Within HSE06 with spin-orbit coupling where it matters, averaged at 300 K, CdSnI₄ (space group #166) is found to have an avg. mh* at the HSE06 level of 1.14 m0.

Within HSE06 with spin-orbit coupling where it matters, averaged at 300 K, Ga₃PSe₃ (space group #31) is found to have an avg. mh* at the HSE06 level of 0.77 m0.

Within HSE06 with spin-orbit coupling where it matters, averaged at 300 K, over all directions, Ga₄GeSb₂Te (space group #121) (carriers: holes) is found to have an avg. mh* at the HSE06 level of 0.28 m0.

LiBS2 (space group I-42d) was studied in HSE06 with spin-orbit coupling where it matters, averaged at 300 K, over all directions, where its avg. mh* at the HSE06 level equals 0.53 m0.

Si₂BP (space group #122) (carriers: holes) was studied in HSE06 with spin-orbit coupling where it matters, averaged at 300 K, over all directions, where its avg. mh* at the HSE06 level equals 0.36 m0.

Within HSE06 with spin-orbit coupling where it matters, averaged at 300 K, over all directions, BeCdGe₂P₄ (space group #82) is found to have an avg. mh* at the HSE06 level of 0.43 m0.

Within HSE06 with spin-orbit coupling where it matters, averaged at 300 K, over all directions, AgGa₃P₂Se₂ (space group #115) is found to have an avg. mh* at the HSE06 level of 0.76 m0.

Within HSE06 with spin-orbit coupling where it matters, averaged at 300 K, over all directions, scheelite SrWO4 (space group I41/a) is found to have an avg. mh* at the HSE06 level of 3.69 m0.

CaBe₂P₂ (space group #164) was studied in HSE06 with spin-orbit coupling where it matters, averaged at 300 K, over all directions, where its avg. mh* at the HSE06 level equals 0.395 m0.

SrMgGe (space group #62) was studied in HSE06 with spin-orbit coupling where it matters, averaged at 300 K, over all directions, where its avg. mh* at the HSE06 level equals 0.47 m0.

MgBeTe₂ (space group #122) was studied in HSE06 with spin-orbit coupling where it matters, averaged at 300 K, over all directions, where its avg. mh* at the HSE06 level equals 0.62 m0.

chalcopyrite BeGeAs₂ (carriers: holes) was studied in HSE06 with spin-orbit coupling where it matters, averaged at 300 K, over all directions, where its avg. mh* at the HSE06 level equals 0.35 m0.

germanium diselenide (space group #122) (carriers: holes) was studied in HSE06 with spin-orbit coupling where it matters, averaged at 300 K, over all directions, where its avg. mh* at the HSE06 level equals 0.752 m0.

ZnGa₄As₄S (space group #160) was studied in HSE06 with spin-orbit coupling where it matters, averaged at 300 K, over all directions, where its avg. mh* at the HSE06 level equals 0.34 m0.

Within HSE06 with spin-orbit coupling where it matters, averaged at 300 K, over all directions, Ba2ZrS4 (space group I4/mmm) is found to have an avg. mh* at the HSE06 level of 0.97 m0.

Within HSE06 with spin-orbit coupling where it matters, averaged at 300 K, Zn₃SbI₃ (space group #6) (carriers: both) is found to have an avg. mh* at the HSE06 level of 0.34 m0.

CsSrP (space group #129) was studied in HSE06 with spin-orbit coupling where it matters, averaged at 300 K, where its avg. mh* at the HSE06 level equals 1.09 m0.

ScInS₃ (space group #36) was studied in HSE06 with spin-orbit coupling where it matters, averaged at 300 K, over all directions, where its avg. mh* at the HSE06 level equals 0.69 m0.